The point defect W_In in rhombohedral zinc indium gallium oxide ZnInGaO4 [R3m, #160] (ordered model, charge +3, no free-carrier scattering, 1e20 defects/cm³) was studied in r2SCAN + T-matrix and Boltzmann transport (remark: this method missed its lab check on dopants that give free carriers; the defect's scattering is probably a little low; the change in the bonds probably reaches beyond the atoms calculated; the real, disordered material conducts heat much less well), where its average inverse phonon lifetime due to defects at 0.5 THz equals 0.14 ns⁻¹, its average inverse phonon lifetime due to defects at 1 THz equals 2.1 ns⁻¹, its average inverse phonon lifetime due to defects at 1.5 THz equals 62 ns⁻¹, its average inverse phonon lifetime due to defects at 2 THz equals 160 ns⁻¹, its average inverse phonon lifetime due to defects at 3 THz equals 98 ns⁻¹ and its average inverse phonon lifetime due to defects at 4 THz equals 140 ns⁻¹.

The point defect Mg_Si in 4H-SiC (4H polytype, charge -2, on the Si site with 4 C at 1.88 to 1.89 Å, atom: C with 3 Si at 1.81 Å and 1 Mg at 2.08 Å, 2.1 Å from the defect) was studied in HSE06 ΔSCF on r2SCAN geometries (remark: such values missed their lab check), where its carbon 1s core-electron binding energy minus its value at the same site in the defect-free lattice equals -2.05 eV and its C 1s XPS chemical shift vs. the mean of all carbon sites in the defect-free crystal equals -2.07 eV.